First-principles data

hydroxylated (0001) surface of α-Al2O3 at a bridging OH coverage of 15.3 nm⁻², band of the symmetric C-H stretch of CH3 bonded to Si (2 modes per cell) at the reacting site after the step O-H* + SiMe2(NMe2)2 → O-SiMe2(NMe2)* + HNMe2, 1.4 nm² per periodic cell by r2SCAN+rVV10 (remark: such values missed their lab check in r2SCAN+rVV10; the product may have lower forms) -> intensity-weighted mean harmonic frequency 3005 cm^-1, fundamental frequency in the Morse oscillator model 2877 cm^-1, harmonic wavenumber after deuteration (H → D) 2159 cm^-1
gaseous SiF3, name: silicon trifluoride by ωB97X-D3(BJ) -> harmonic vibrational wavenumber (mode 1 of 6, in increasing order) 285 cm^-1, harmonic vibrational wavenumber (mode 2 of 6, in increasing order) 286 cm^-1, harmonic vibrational wavenumber (mode 3 of 6, in increasing order) 402 cm^-1, harmonic vibrational wavenumber (mode 4 of 6, in increasing order) 830 cm^-1, harmonic vibrational wavenumber (mode 5 of 6, in increasing order) 954 cm^-1, harmonic vibrational wavenumber (mode 6 of 6, in increasing order) 954 cm^-1
β-Si3N4(0001) with 6.0 NH2 and 6.0 NH per nm², band of the rock of NH2 bonded to Si (the higher in wavenumber of 2 such; 5 modes per cell) at the reacting site after the step N-MoF5* + N2H4 → N-MoF4(NHNH2)* + HF (earlier: MoF6 binds at N-H and loses F as HF; one surface proton had also moved), 1.5 nm² cell by rev-vdW-DF2 (remark: such values missed their lab check in r2SCAN+rVV10; the product may have lower forms; less sure, as it couples to atoms that were held) -> intensity-weighted mean harmonic frequency 850 cm^-1
amorphous SiO2 with 4.1 OH/nm², band of the Si-O stretch of O bonded to Hf and Si (mixed with the motion of the slab's own bonds; one mode per cell) at the reacting site before the step O-H* + O-HfCl3* → (O)2HfCl2* + HCl (earlier: HfCl4 binds at O-H and loses Cl as HCl), 1.5 nm² per periodic cell by PBEsol (remark: such values missed their lab check in r2SCAN+rVV10; one small patch, and a learned potential made the glass) -> ω_harm 1056 cm^-1
Si, pair made of substitutional nitrogen and substitutional gold, charge -1, Cs symmetry, local vibrational mode: the 2nd highest of 2 by PBEsol at r2SCAN's lattice -> vibrational wavenumber in the harmonic approximation using a cell with 64 sites and a single k point 628 cm^-1
bixbyite In2O3 in Ia-3, pair made of a hydrogen interstitial defect and a gallium dopant on an indium site, charge +1, C1 symmetry, local vibrational mode: the highest of 4, mainly a stretch of O-H by PBEsol at r2SCAN's lattice (remark: rough, as the stretch pulls hard on its neighbours) -> harmonic vibrational wavenumber 3121 cm^-1
otherwise H-covered Ge(110), band of the umbrella of SiH3 bonded to Ge (one mode per cell) at the reacting site after the step SiH4(g) → SiH3* + H* (at two bonded surface atoms (bare Ge and bare Ge)), 1.4 nm² cell by rev-vdW-DF2 (remark: the product may have lower forms) -> ω_harm 823 cm^-1
4H-SiC in P63mc, B on Si's site next to C on Si's site, 4H polytype, charge +1, C1 symmetry, local vibrational mode: the 2nd highest of 5 found about its light atoms, mostly of atoms other than the defect's C and B, in a phonon gap by r2SCAN (remark: its lab check passed, but had no case like this; the structure may be metastable in r2SCAN; the structure changed as it relaxed; further local modes may be missing) -> harmonic vibrational wavenumber 709 cm^-1, harmonic LVM frequency (defect carbon as ¹³C instead of ¹²C) 708 cm^-1
AlN(0001) with Al on-top site coverages θ(NH2) = 0.75 and θ(NH3) = 0.25, band of the Al-N stretch of NH3 bonded to Al (mixed with the motion of the slab's own bonds; wag of NH2 bonded to Al; 4 modes per cell), 1.0 nm² per periodic cell by r2SCAN+rVV10 (remark: the slab has an unscreened polarization field) -> intensity-weighted mean harmonic frequency 581 cm^-1, harmonic wavenumber after deuteration (H → D) 510 cm^-1
gaseous WClBr⁺, quartet, cation of: bromochlorotungsten by ωB97X-D3(BJ) -> harmonic vibrational wavenumber (mode 1 of 3, in increasing order) 59 cm^-1, harmonic vibrational wavenumber (mode 2 of 3, in increasing order) 328 cm^-1, harmonic vibrational wavenumber (mode 3 of 3, in increasing order) 477 cm^-1
amorphous Ta2O5 with 4.7 OH per nm², band of the bend of OH bonded to Ta (mixed with the Ta-O stretch of OH bonded to Ta; the 3rd highest in wavenumber of 3 such; one mode per cell), 1.3 nm² cell by PBEsol (remark: such values missed their lab check in r2SCAN+rVV10; one small patch, and a learned potential made the glass; less sure, as it couples to atoms that were held) -> ω_harm 501 cm^-1
baddeleyite-type HfO2, pair made of a hydrogen interstitial defect and a magnesium dopant on a hafnium site, charge -1, C1 symmetry, local vibrational mode: the 2nd highest of 3, a bend or wag of H across its bond to O by HSE06 at r2SCAN's lattice -> harmonic vibrational wavenumber 1179 cm^-1
zinc-blende SiGe in F-43m, vacancy of Si next to interstitial H, an ordered alloy, charge 0, Cs symmetry, local vibrational mode: the 3rd highest of 3, a bend or wag of H across its bond to Ge by RPBE at r2SCAN's lattice -> vibrational wavenumber in the harmonic approximation using a cell with 64 sites and a single k point 455 cm^-1
(2×1)-reconstructed Si0.25Ge0.75(001) surface terminated with hydrogen except at the reaction site, band of the symmetric Ge-H stretch of GeH3 bonded to Si (2 modes per cell) at the reacting site after the step Ge2H6(g) → GeH3* + GeH3* (at the two atoms of one dimer (bare Si and bare Si)), 2.5 nm² per periodic cell by rev-vdW-DF2 (remark: the product may have lower forms) -> intensity-weighted mean harmonic frequency 2037 cm^-1
diamond (C), nitrogen interstitial defect, charge +1, C2 but nearly C2v symmetry, local vibrational mode: the highest of 3, mainly a stretch of C-N by RPBE at r2SCAN's lattice -> harmonic vibrational wavenumber 1853 cm^-1
gaseous AlCl2⁺, singlet, cation of: aluminium dichloride by ωB97X-D3(BJ) -> harmonic vibrational wavenumber (mode 1 of 4, in increasing order) 139 cm^-1, harmonic vibrational wavenumber (mode 2 of 4, in increasing order) 140 cm^-1, harmonic vibrational wavenumber (mode 3 of 4, in increasing order) 438 cm^-1, harmonic vibrational wavenumber (mode 4 of 4, in increasing order) 822 cm^-1
gaseous NFCl⁺, singlet, cation of: chlorofluoronitrogen by ωB97X-D3(BJ) -> harmonic vibrational wavenumber (mode 1 of 3, in increasing order) 533 cm^-1, harmonic vibrational wavenumber (mode 2 of 3, in increasing order) 989 cm^-1, harmonic vibrational wavenumber (mode 3 of 3, in increasing order) 1216 cm^-1
gaseous AlF2Cl, name: chlorodifluoroaluminium by ωB97X-D3(BJ) -> harmonic vibrational wavenumber (mode 1 of 6, in increasing order) 185 cm^-1, harmonic vibrational wavenumber (mode 2 of 6, in increasing order) 234 cm^-1, harmonic vibrational wavenumber (mode 3 of 6, in increasing order) 265 cm^-1, harmonic vibrational wavenumber (mode 4 of 6, in increasing order) 517 cm^-1, harmonic vibrational wavenumber (mode 5 of 6, in increasing order) 831 cm^-1, harmonic vibrational wavenumber (mode 6 of 6, in increasing order) 946 cm^-1
bare Cu(111), band of the scissor of CH2 bonded to C and S (one mode per cell) at the reacting site after the step EtSH → SEt* + H* (EtSH dissociates at a bond to H), 0.9 nm² cell by PBEsol (remark: such values missed their lab check in r2SCAN+rVV10; the product may have lower forms) -> ω_harm 1370 cm^-1
gaseous CoClBr⁺, quintet, cation of: bromochlorocobalt by ωB97X-D3(BJ) -> harmonic vibrational wavenumber (mode 1 of 4, in increasing order) 34 cm^-1, harmonic vibrational wavenumber (mode 2 of 4, in increasing order) 54 cm^-1, harmonic vibrational wavenumber (mode 3 of 4, in increasing order) 207 cm^-1, harmonic vibrational wavenumber (mode 4 of 4, in increasing order) 530 cm^-1
Si2N2O in Cmc21, pair made of a hydrogen interstitial defect and a phosphorus dopant on a silicon site, charge 0, C1 symmetry, local vibrational mode: the 3rd highest of 4, a bend or wag of H across its bond to P by r2SCAN (remark: may lie within the host's longitudinal optical band) -> harmonic vibrational wavenumber 1278 cm^-1
monoclinic ZrO2 in P21/c, interstitial N, charge -1, at a 3-fold site of O, C1 symmetry, local vibrational mode: the only one, mainly a stretch of O-N by r2SCAN (remark: its lab check passed, but had no case like this; the structure may be metastable in r2SCAN) -> harmonic vibrational wavenumber 893 cm^-1, harmonic LVM frequency (defect nitrogen as ¹⁵N instead of ¹⁴N) 878 cm^-1, harmonic vibrational frequency with ¹⁸O substituted for ¹⁶O at an O site 1.49 Å from the defect N atom 870 cm^-1
gaseous ScHCl2⁺, doublet, rearranged, cation of: dichlorohydridoscandium by ωB97X-D3(BJ) -> harmonic vibrational wavenumber (mode 1 of 6, in increasing order) 62 cm^-1, harmonic vibrational wavenumber (mode 2 of 6, in increasing order) 188 cm^-1, harmonic vibrational wavenumber (mode 3 of 6, in increasing order) 241 cm^-1, harmonic vibrational wavenumber (mode 4 of 6, in increasing order) 442 cm^-1, harmonic vibrational wavenumber (mode 5 of 6, in increasing order) 497 cm^-1, harmonic vibrational wavenumber (mode 6 of 6, in increasing order) 2896 cm^-1
hydroxylated β-Ga2O3(010) slab carrying 5.8 bridging and 5.8 terminal OH groups per square nanometer, band of the antisymmetric Ga-O stretch of OH bonded to two Ga (mixed with the skeletal bend at OH bonded to two Ga; Ga-O stretch of OH bonded to Ga; 8 modes per cell), 1.4 nm² per periodic cell by rev-vdW-DF2 (remark: such values missed their lab check in r2SCAN+rVV10; less sure, as it couples to atoms that were held) -> intensity-weighted mean harmonic frequency 568 cm^-1
rutile GeO2 in P42/mnm, Ga on Ge's site next to interstitial H, charge 0, C1 symmetry, local vibrational mode: the 3rd highest of 3, a bend or wag of H across its bond to O by RPBE at r2SCAN's lattice (remark: may lie within the host's longitudinal optical band) -> harmonic vibrational wavenumber 881 cm^-1